Computed values

HSE06 run on BaSnN2 (space group R-3m) finished: calculated band-gap energy = 1.8 eV
r²SCAN run on cubic RbPbBr3 (space group Pm-3m) finished: calculated band-gap energy = 2.0 eV
PBE0 run on LiLuO2 (space group P3m1) finished: calculated band-gap energy = 6.6 eV
r²SCAN+rVV10 run on CsBr2F (space group Cmcm) finished: calculated band-gap energy = 2.4 eV
r²SCAN run on Li4Ta2S7 (space group Cm) finished: calculated band-gap energy = 0.0 eV
r²SCAN+U+rVV10 run on MnBrCl (space group P2_12_12) finished: calculated band-gap energy = 3.6 eV
r²SCAN+rVV10 run on TlAgZn3Te5 (space group P1) finished: calculated band-gap energy = 0.6 eV
HSE06 run on BaB2O3F2 (space group P321) finished: calculated band-gap energy = 9.0 eV
r²SCANh run on K2CdGeO4 (space group I-4) finished: calculated band-gap energy = 3.9 eV
r²SCANh run on Th2SbON (space group I-4m2) finished: calculated band-gap energy = 1.2 eV
HSE06 run on RbPO3 (space group Pnma) finished: calculated band-gap energy = 6.6 eV
r²SCAN+U run on Co2(SO4)2(OH)·H2O (space group P1) finished: calculated band-gap energy = 0.9 eV
HSE06 run on Na2LiAlP2 (space group P-4m2) finished: calculated band-gap energy = 2.1 eV
PBE run on KPrTe4 (space group P4/nbm) (remark: 4f levels left out) finished: calculated band-gap energy = 0.2 eV
PBE run on Cs2CdHfS4 (space group Fddd) finished: calculated band-gap energy = 2.8 eV
HSE06 run on Rb2LiGaF6 (space group P-3m1) finished: calculated band-gap energy = 8.7 eV